Calculated properties

crystal, system, theory, remark, reverse barrier (from the adsorbed products) [eV]
H-Ge(111) surface with each top Ge atom singly terminated, "etch step (*Ge)GeF3 + HF(g) + H2O(g) → *GeH + GeF4(g) + H2O(g) (HF breaking the last Ge-Ge back bond, with H2O as the proton's relay; once the site has reacted with 2 HF), in-plane cell area of 1.25 nm²", HSE06-D3(BJ)//r2SCAN+rVV10, r2SCAN+rVV10 missed its lab check on barriers; a barrierless path may exist; a lower path may exist; may include the relief of strain in an etched pit; other bonds change too, 0.83